Relaxed structures from a DFT study of the recoil ejection of SiH from the surface of Si0.5Ge0.5(100)-(2×1), with one H on each dimer atom, then modified (added O: 1.6 per nm²)

They can include metastable forms, forms that only their symmetry keeps from distorting, and reference structures, such as a clean host or a free molecule. Many lattices were held, and may come from another functional. Learned potentials proposed many of the starting structures, and made any amorphous part.

A slab (28 Ge, 24 H, 2 O and 28 Si atoms), relaxed in r2SCAN with the first 32 atoms held:
82
Lattice="11.0667 0 0 0 11.0667 0 0 0 25" pbc="T T F"
H 3.598 0.842 2.015
H 9.121 0.841 2.006
H 4.704 1.916 2.021
H 10.257 1.954 2.036
H 0.807 3.582 2.037
H 6.372 3.599 2.017
H 1.93 4.685 2.029
H 7.483 4.721 2.046
H 9.133 6.326 2.044
H 3.584 6.371 2
H 4.724 7.489 2.036
H 10.237 7.505 2.044
H 0.831 9.102 2.049
H 6.342 9.119 2.042
H 1.928 10.234 2.017
H 7.467 10.225 2.018
Ge 2.767 0 2.959
Ge 8.3 0 2.959
Si 0 2.767 2.959
Ge 5.533 2.767 2.959
Ge 2.767 5.533 2.959
Si 8.3 5.533 2.959
Si 0 8.3 2.959
Si 5.533 8.3 2.959
Si 1.383 1.383 4.343
Ge 6.917 1.383 4.343
Si 4.15 4.15 4.343
Ge 9.683 4.15 4.343
Si 1.383 6.917 4.343
Si 6.917 6.917 4.343
Ge 4.15 9.683 4.343
Ge 9.683 9.683 4.343
Si 5.539 0.002 5.684
Si 2.715 2.825 5.665
Si 0.047 5.517 5.731
Ge 5.557 5.52 5.728
Ge 2.752 8.274 5.732
Si 8.263 8.275 5.686
Ge 11.052 0.048 5.752
Ge 8.335 2.745 5.811
Ge 4.112 1.404 6.964
Si 1.38 9.696 7.032
Si 6.947 4.168 7.12
Ge 9.63 6.867 7.056
Ge 6.901 9.683 7.087
Si 1.385 4.13 7.161
Ge 4.178 6.918 7.194
Si 9.718 1.385 7.252
Si 2.673 0.072 8.301
Ge 5.57 2.722 8.379
Ge 0.029 8.281 8.366
Si 8.27 5.504 8.512
Si 5.374 8.52 8.513
Si 0.03 2.773 8.597
Ge 2.825 5.468 8.634
Ge 8.363 10.959 8.612
O 6.242 7.862 9.734
Si 3.949 9.88 9.741
Si 1.433 1.32 9.825
Ge 6.846 1.295 9.895
Ge 1.371 6.949 9.914
Si 9.871 9.587 9.92
Ge 4.299 4.009 9.991
Ge 9.656 4.181 9.952
Si 7.342 6.809 10.269
Si 4.966 0.412 11.079
Ge 3.252 2.146 11.138
Ge 2.259 8.892 11.103
Si 0.528 10.627 11.065
Ge 7.901 3 11.242
Si 10.719 5.96 11.21
Ge 9.168 7.808 11.341
O 6.602 6 11.486
Si 6.016 4.475 11.609
H 5.3 10.99 12.446
H 2.75 8.582 12.533
H 0.156 11.018 12.454
H 8.451 2.444 12.575
H 2.836 2.508 12.581
H 0.11 5.516 12.555
H 8.819 8.218 12.783
H 5.454 4.305 12.974
